Within DFT-LDA, HfO<sub>2</sub> in the monoclinic P21/c phase, V substituting on 12.5% of cation sites and N on 6.25% of anion sites (cell and ions relaxed to zero stress, single Hf<sub>28</sub>V<sub>4</sub>O<sub>60</sub>N<sub>4</sub> SQS cell) is found to have a mean static permittivity (at fixed strain) of 19.8, a lowest principal static permittivity (at fixed strain) of 15.5, a middle principal static permittivity (at fixed strain) of 21.3 and a highest principal static permittivity (at fixed strain) of 22.5.
Within r2SCAN+rVV10, charge-compensated Ga-doped Hf<sub>0.75</sub>Zr<sub>0.25</sub>O<sub>2</sub>, space group Pbcn (No. 60), 12.5% cation-site doping, 3.12% of O sites vacant (cell and ions relaxed to zero stress, single Hf<sub>21</sub>Zr<sub>7</sub>Ga<sub>4</sub>O<sub>62</sub> SQS cell) is found to have an effective coordination number of Ga of 4.9, a mean bond length of Ga of 1.932 Å, an effective coordination number of Hf of 5.7, a mean bond length of Hf of 2.073 Å, an effective coordination number of Zr of 5.8 and a mean bond length of Zr of 2.101 Å.